Simulation summary

Compound	Symmetry	Case	Method	Remark	Result
MgScGa	P$\bar{6}$2m	-	GGA-PBEsol	-	ΔE$_{f}$ -0.44 eV atom⁻¹
GeSiC$_{3}$	Cm	neutral vacant carbon site (next to 3 C), 50-atom host supercell, chemical potentials taken from the elemental phases	r²SCAN+SOC	doubtful: it includes the strain energy of another functional's geometry	defect formation energy 1.98 eV
Fr$_{2}$RbLuF$_{6}$	Fm$\bar{3}$m	(1 1 0) facet, t$_{film}$ = 10.2 Å	HISS	doubtful: it includes the strain energy of another functional's geometry	specific surface energy 0.25 J m-2
Cu4InSn2Bi	Pmm2	-	MACE-MPA-0 (machine-learned potential)	-	Voigt–Reuss–Hill shear modulus 20.47 GPa; polycrystalline Young's modulus (Hill) 55.54 GPa; highest phonon frequency at q = 0 for the cell used in the calculation 197.6 1/cm; excess enthalpy over a mechanical mixture of Pmm2 Cu$_{4}$Sn$_{3}$Bi and Pmm2 Cu$_{4}$In$_{3}$Bi -5.868 meV atom⁻¹; Poisson's ratio (Voigt–Reuss–Hill average) 0.357; longitudinal sound speed in the polycrystalline material 3.290 km/s